Compound; Space group; Method; Minimum optical mode frequency at Γ from a machine-learning force field (MLFF, imaginary modes negative) [cm⁻¹]; Highest Γ-point phonon frequency without LO-TO splitting (machine-learning potential) [cm⁻¹]; Lowest vibrational wavenumber among modes that double the unit cell (machine-learned force field, negative when imaginary) [cm⁻¹]; MLIP minimum phonon frequency ω_min (negative if imaginary, otherwise 0) [cm⁻¹]; Upper limit of the phonon spectrum predicted by an ML potential [cm⁻¹]
orthorhombic NbTaN2Br2; Pmm2, No. 25; PET-MAD, harmonic, on a structure that the potential relaxed and DFT didn't; 71; 630; -82; -82; 667